Task: estimate the r2SCAN+rVV10 result for the etch step (*O)3Si(OH) + HI(g) → (*O)3SiI + H2O(g) (HI replacing OH) on amorphous SiO2 (4.1 OH/nm²) (at a site where one Si atom starts bonded to O at 1.59, O at 1.61, O at 1.64, O at 1.65 Å, 1.45 nm² cell) (remark: not checked against measurements; one patch of a glass that a learned potential made; one site of one small amorphous model; the surface is metastable, as it has a lower form).
Answer: adsorption energy before reaction (negative if bound) -0.41 eV, reaction energy (from the separated reactants to the separated products) 0.78 eV, reaction energy (from the separated reactants to the adsorbed products, before desorption) 0.11 eV and desorption energy of the gaseous product 0.67 eV